With MS-B86bl, we obtain for TaV2C2 (space group Cmc21, #36) a density of states within about 0.2 eV of the Fermi energy of 0.424 states/eV per atom.
Calculations on ordered In0.75Ga0.25As (space group R-3m, #166) with PBEsol yield an enthalpy of formation of -0.05 eV per atom.